Calculated properties

the gas-phase dissociation YH(NMe2)2⁺ → YH(NMe2)⁺ + NMe2; ωB97M-V//ωB97X-D3(BJ) (remark: not checked against measurements); fragmentation energy at 0 K 2.01 eV
the aqueous oxidation of the Si-C bond of Si(OH)2F-CH2SiH3 (a cluster model of SiC or SiCO) by H2SO5, 3 further explicit waters, etchant at 1 mol/L, its parts already together, multistep oxidation; ωB97M-V/C-PCM//B3LYP-D4 (remark: this method missed its lab check; probably too high, as this functional overestimates saddles with a long O-O bond); Gibbs energy of the second transition state relative to the separated reactants (C-O forms, Si-C breaks, O-O breaks and 2 H transfers, 25 °C) 147.5 kJ/mol
outward diffusion of Cl at the Al-terminated γ-TiAl(110) surface, indices of the four-atom cell, 1.5 Cl atoms/nm², from its most stable site up to 2.15 Å deep to that on the surface; r2SCAN+rVV10 + harmonic transition-state theory on rescaled rev-vdW-DF2 geometries and vibrations (remark: not checked against measurements; the slab may have a lower magnetic state; metastable, as a structure with a displaced host atom lies lower; the saddle leads to a state with a displaced host atom); log10 of the rate coefficient in 1/s at 200 °C 11.4; log10 of the rate coefficient in 1/s at 300 °C 11.7; log10 of the rate coefficient in 1/s at 400 °C 11.9
the reaction H2O* → OH* + H* on Ir(111) precovered with 1.9 hfac per nm², 1.61 nm² cell, hfac: hexafluoroacetylacetonate; RPBE//rev-vdW-DF2 (remark: the layer rearranges into a higher form than its reference, and a lower one may exist; the clean surface's cell may differ in width); change in transition-state energy from the clean surface, with both energies relative to the gas 0.36 eV
β-Si3N4, hydrogen-hydrogen pair (H_i–H_i), total magnetization (μB): 0 for q = +2, 1 for q = +1; HISS (remark: one charge is never the lowest (negative U); the pair isn't bound at some charges; one vibration describes it poorly; from an extrapolated curve; such values missed their lab check); Huang–Rhys factor on the q = +1 potential energy surface, starting from the q = +2 structure 28
nitrogen vacancy near the SiO2/GaN(1-100) interface, in GaN, 4.4 Å from interface 1, bonded to 4 Ga atoms; DFT-HSE06 (remark: one site in one model; this method missed its lab check); one third of the trace of the 69Ga hyperfine tensor A, atom with the most spin, charge state 0 783.2 MHz
F-covered monoclinic ZrO2(-111), 18.0 F atoms/nm², reaction Zr(OH)3* + F* + H2O(g) → Zr(OH)4* + HF(g) at a top Zr atom (originally bonded to 6 F; already out on the surface, 6.4 Å from its lattice site), 1.33 nm² supercell with the surface rebuilt; HSE06-D3(BJ)//r2SCAN+rVV10 (remark: not checked against measurements; a state may be metastable; includes a rearrangement of the surface; the surface has many rebuilt forms, and lower ones may exist; the surface is metastable, as it has a lower form); reaction energy for uptake of the ligand 0.19 eV
HfO2 (amorphous) on WS2 (monolayer), O atom (bonded to 3 Hf at 2.00 to 2.18 Å; 2.4 Å from the defect's centre; 4.1 Å into the amorphous HfO2 from the interface) at an O vacancy (charge +1; spin moment 1 μB; 3.2 Å into the amorphous HfO2 from the interface) in a stack; r2SCAN ΔSCF on HSE06+D3(BJ) geometries (remark: atoms' shifts narrowly missed their lab check; one small model of the interface; the mean of any spin-split line); O 1s BE shift vs. the same atom without the defect 0.45 eV
pristine InAs(110), band of the antisymmetric N-C stretch of CH3 bonded to N (one mode per cell) at the reacting site after the step SiMe3(NMe2) → SiMe3* + NMe2*, simulation cell of 1.6 nm²; rev-vdW-DF2 (remark: the product may have lower forms); ⟨d⟩ of the stretching bonds 1.448 angstrom
zinc blende CdTe, migration of the fluorine interstitial, path: the lowest for long-range travel, charge -1; DFT-r2SCAN (remark: not checked against measurements); lowest principal value of the elastic dipole difference, saddle point minus orientation-averaged ground state (positive = expansive) -3.0 eV; middle eigenvalue of ΔP = P_saddle − ⟨P_ground state⟩, with ⟨ ⟩ the average over orientations (positive for lattice expansion) -2.1 eV; largest principal value of the saddle-point elastic dipole tensor relative to the orientationally averaged ground-state dipole tensor (positive for lattice expansion) 2.6 eV
InAl3As4 in P-43m, no. 215, rhodium substituting for indium (RhIn), ordered alloy; DFT-r2SCAN; d_min(Rh–As), q = +2 2.40 angstrom; off-center distance of the Rh dopant, charge state +2 0.02 angstrom; d_min(Rh–As), q = +1 2.41 angstrom; off-center distance of the Rh dopant, charge state +1 0.06 angstrom; d_min(Rh–As), q = -1 2.46 angstrom; off-center distance of the Rh dopant, charge state -1 0.00 angstrom
ZrSiO4 in I41/amd, Ru on Zr's site; DD-RSH-CAM (remark: a charge may not be stable; the carriers may be the host's own); minimum stable charge state -4 e
TS of the ligand exchange RuH(O)F3(g) + SiH4(g) → RuH2(O)F2(g) + SiH3F(g), on the singlet potential energy surface; ωB97X-D3(BJ); length of the breaking Ru–F bond 1.97 angstrom; order of the breaking ruthenium-fluorine bond from Mayer analysis 0.56; length of the breaking Si–H bond 1.58 angstrom; order of the breaking silicon-hydrogen bond from Mayer analysis 0.53; incipient Ru–H bond distance 1.82 angstrom; Mayer bond index for the forming Ru-H bond 0.40
amorphous Ga2O3, Ga atom (bonded to 4 O; 3.27 Å from the defect) at an O vacancy holding one H (charge -1; as H on metal; the missing O was bonded to 3 Ga; nearest metals Ga at 1.7 Å, Ga at 1.9 Å, Ga at 2.1 Å, Ga at 3.1 Å and Ga at 3.3 Å); DFT-r2SCAN (remark: not checked against measurements; a learned potential made the glass; metals trap two of the electrons; includes a lasting rearrangement of the glass; without the cell's charged background, about 0.2 eV higher per unit of positive charge; with the core hole its sign may differ); Ga 1s BE shift (initial state only) vs. mean Ga BE of the defect-free film 0.34 eV; change in the atom's initial-state Ga 1s binding energy on introducing the defect 0.04 eV
(In, P) co-doped rutile TiO2 with 1 In and 1 P on Ti sites in 16 formula units, clamped single-domain crystal at 0 K, lowest-energy atomic arrangement found, optimized at zero stress, space group Cm, referred to ideal rutile axes a ≤ b; DFT-PBEsol (remark: the same calculation in r2SCAN+rVV10 missed its lab check; the cell is polar, so this may be a frozen ferroelectric's response; undoped rutile TiO2 comes out much too soft); min. principal dielectric constant (static) 127; middle eigenvalue of the static dielectric tensor 128; largest eigenvalue of the static dielectric tensor 211
amorphous oxide with a metal composition of In:Ga:Zn = 1:1:2, O atom (bonded to 4 Zn; 3.94 Å from the defect) at an O vacancy holding two H (charge +2; as one H on metal and a hydroxyl; the missing O was bonded to 2 In and 2 Zn; nearest metals Zn at 1.9 Å, In at 2.2 Å, In at 2.5 Å, Zn at 2.6 Å and Ga at 3.3 Å); DFT-r2SCAN (remark: such values missed their lab check; a learned potential made the glass; the sign means little, as η is near 1); NQCC C_Q for ¹⁷O -2.02 MHz; asymmetry parameter η of the electric field gradient tensor 0.97